Formula & Symmetry & Functional & Result \\
\hline
AuAgPdSn & Ama2 & PET-OMAD-S (machine-learned potential) & shear modulus (Hill average) 20.06 GPa; Young's modulus (Hill average) 57.09 GPa; Poisson's ratio (Hill average) 0.423; longitudinal speed of sound in a polycrystal 3.437 km/s; transverse speed of sound in a polycrystal 1.254 km/s; elastic Debye temperature 164.1 K \\
W2Hf3C5 & R-3m & PET-OMat-S (machine-learned potential) & shear modulus (Hill average) 172.2 GPa; Young's modulus (Hill average) 426.9 GPa; elastic constant C11 483.4 GPa; elastic constant C12 159.9 GPa; elastic constant C13 176.2 GPa; elastic constant C33 471.9 GPa \\
Mg4GaPb & Imma & MACE-MPA-0 (machine-learned potential) & shear modulus (Hill average) 18.71 GPa; Young's modulus (Hill average) 48.11 GPa; highest zone-centre vibration of the computed cell 223.9 cm⁻¹; energy relative to the P4/mmm order -1.070 meV/atom; Poisson's ratio (Hill average) 0.285; longitudinal speed of sound in a polycrystal 3.880 km/s \\
zinc metavanadate (ZnV₂O₆) & Amm2 & MACE-MPA-0+D3(BJ) (machine-learned potential) & shear modulus (Hill average) 18.64 GPa; Young's modulus (Hill average) 50.97 GPa; Poisson's ratio (Hill average) 0.367; longitudinal speed of sound in a polycrystal 5.319 km/s; transverse speed of sound in a polycrystal 2.435 km/s; elastic Debye temperature 328.0 K \\